Computed values

* AlSb in F-43m, recoiling Sb atom, bonded to 4 Al, 144-atom cell at 0 K, kicked along [0.32 -0.48 1], 26° from pointing at a bonded neighbour, on a line that passes 1.2 Å from the Al atom 2.4 Å ahead, one trajectory after a recoil of 14.3 eV: r2SCAN molecular dynamics number of surviving Al vacancies 1, number of surviving Sb vacancies 0.00, final count of defect atoms (interstitials + shifted atoms + antisites) 1, number of same-species replacements 0.00, final PKA distance d_final from its starting site 0.3 angstrom